## OsCoBa₂O₆ (I4/mmm)
r2SCAN meta-GGA results
remark: not the ground state
density of states within about 0.4 eV of the Fermi level: 0.642 states/eV per atom
spin polarisation near the Fermi level: 7.98 %
largest spin moment on one atom: 2.778 μB

## ZrPt₃TeSe₇ (P3m1)
rev-vdW-DF2 results
density of states within about 0.4 eV of the Fermi level: 0.315 states/eV per atom

## Ta4Al2CN (P-31m)
v2-sregTM results
density of states within about 0.4 eV of the Fermi level: 0.354 states/eV per atom

## Pb₁₁SnCu₂Ni₆ (Pm)
DFT (PBEsol) results
density of states within about 0.4 eV of the Fermi level: 0.512 states/eV per atom

## SrCa2Cr3Ni3P6 (F222)
r2SCAN meta-GGA results
density of states within about 0.4 eV of the Fermi level: 0.599 states/eV per atom

## GaAlZr₁₂O₂ (R3̄), +1% isotropic strain within the (0001) plane
r2SCAN meta-GGA results
density of states within about 0.4 eV of the Fermi level: 0.806 states/eV per atom
energy relative to the unstrained cell: 2.356 meV/atom
mean in-plane stress, positive in tension: 2.018 GPa

## Sn₄Ni₈CaSr (I422)
HSE06 hybrid DFT results
density of states within about 0.4 eV of the Fermi level: 0.401 states/eV per atom

## SnMoTi₂ (P4₂/mmc)
r²SCAN+rVV10 results
density of states within about 0.4 eV of the Fermi level: 1.208 states/eV per atom

## Ga₂AuAgSe₈ (P1̄)
DFT-LDA results
density of states within about 0.4 eV of the Fermi level: 0.379 states/eV per atom

## PtCr₂WC (P4/mmm), fixed WCr₂PtN cell
TM results
density of states within about 0.4 eV of the Fermi level: 0.781 states/eV per atom
largest spin moment on one atom: 1.335 μB

## La18Ir3CoNi2 (P-1)
HSE06 hybrid DFT results
density of states within about 0.4 eV of the Fermi level: 0.959 states/eV per atom

## HfTa2C (Cmmm), Cmmm order with 44% unlike pairs
BEEF-vdW results
density of states within about 0.4 eV of the Fermi level: 0.514 states/eV per atom

## In₂Pd₃Co (Cm), fixed CoCu₃In₂ cell
HSEsol results
density of states within about 0.4 eV of the Fermi level: 0.284 states/eV per atom
spin polarisation near the Fermi level: -3.44 %
largest spin moment on one atom: 1.901 μB

## CrLaO₄ (I4₁/a), ferromagnetic
DFT (PBEsol) results
density of states within about 0.4 eV of the Fermi level: 0.394 states/eV per atom
spin polarisation near the Fermi level: 96.03 %
largest spin moment on one atom: 0.894 μB

## Y2V2O7 (Fd-3m), at 4.5 GPa
r2SCAN meta-GGA results
remark: doubtful
density of states within about 0.4 eV of the Fermi level: 0.244 states/eV per atom

## Cu₄W₃NbTi₄ (P1̄), under 2.5 GPa
HSE12s results
density of states within about 0.4 eV of the Fermi level: 0.519 states/eV per atom

## TaCrF₆ (P4/mmm), ordering with P4/mmm symmetry, 67% of pairs unlike
DFT (PBEsol) results
density of states within about 0.4 eV of the Fermi level: 0.480 states/eV per atom
spin polarisation near the Fermi level: 12.90 %
largest spin moment on one atom: 3.674 μB
energy relative to the Fm-3m order: 15.49 meV/atom

## CoNi4Cu4In3 (P3m1), at 3 GPa
r2SCAN meta-GGA results
density of states within about 0.4 eV of the Fermi level: 0.490 states/eV per atom
spin polarisation near the Fermi level: -20.32 %
largest spin moment on one atom: 2.018 μB

## Ga₄Ni₃CoIr₄Fe₂Ti₂ (Fmm2)
DFT (PBEsol) results
density of states within about 0.4 eV of the Fermi level: 0.658 states/eV per atom
spin polarisation near the Fermi level: -42.90 %
largest spin moment on one atom: 2.502 μB

## Ta7Co6 (R-3m), +1% biaxial strain in the (0001) plane
MVS results
density of states within about 0.4 eV of the Fermi level: 1.027 states/eV per atom

## Sc3IrRhPb (I4/mmm)
r2SCAN meta-GGA results
density of states within about 0.4 eV of the Fermi level: 0.517 states/eV per atom

## VTiHf₂O₈ (Pmm2), +1.6% axial strain in the [010] direction
DFT (PBEsol) results
density of states within about 0.4 eV of the Fermi level: 0.250 states/eV per atom
spin polarisation near the Fermi level: 80.48 %
largest spin moment on one atom: 0.891 μB
energy relative to the unstrained cell: 2.267 meV/atom
uniaxial stress, positive in tension: 3.763 GPa

## LiO2 (Pa-3), at 10 GPa
r²SCAN-L results
density of states within about 0.4 eV of the Fermi level: 1.124 states/eV per atom

## Ti₂CaO₄ (Cmcm), +1% isotropic strain within the (001) plane
r2SCAN meta-GGA results
density of states within about 0.4 eV of the Fermi level: 0.431 states/eV per atom
energy relative to the unstrained cell: 2.176 meV/atom
mean in-plane stress, positive in tension: 3.377 GPa

## BiSnAg₂Te₄ (Imma), ordering with Imma symmetry, 46% of pairs unlike
r2SCAN meta-GGA results
density of states within about 0.4 eV of the Fermi level: 0.272 states/eV per atom
energy relative to the P2/m order: 1.723 meV/atom

## Al₃Ti₉CN₂ (P3̄m1)
HSE06 hybrid DFT results
density of states within about 0.4 eV of the Fermi level: 0.607 states/eV per atom

## InCuAg₂S₄ (Fmm2)
N12 results
density of states within about 0.4 eV of the Fermi level: 0.656 states/eV per atom

## SnFe₂Sr₃Se₉ (P3̄m1)
HSE06 hybrid DFT results
density of states within about 0.4 eV of the Fermi level: 0.407 states/eV per atom
spin polarisation near the Fermi level: 23.25 %
largest spin moment on one atom: 3.393 μB

## zeta-Mn₂N
OFR2 results
density of states within about 0.4 eV of the Fermi level: 0.600 states/eV per atom
spin polarisation near the Fermi level: 1.83 %
largest spin moment on one atom: 2.387 μB
lab value: ordered moment 1.6 μB (orthorhombic, for Mn, 120 K)

## Ti2Ir (Fd-3m), -1.2% biaxial strain in the (111) plane
DFT (PBEsol) results
density of states within about 0.4 eV of the Fermi level: 1.240 states/eV per atom
energy relative to the unstrained cell: 3.513 meV/atom
mean in-plane stress, positive in tension: -2.831 GPa

## Hf2Co3Zn (P-3m1)
DFT (PBEsol) results
density of states within about 0.4 eV of the Fermi level: 0.627 states/eV per atom
spin polarisation near the Fermi level: 16.15 %
largest spin moment on one atom: 0.541 μB

## Ti₃Y₅N₈ (R3̄m)
HSE06 hybrid DFT results
density of states within about 0.4 eV of the Fermi level: 0.221 states/eV per atom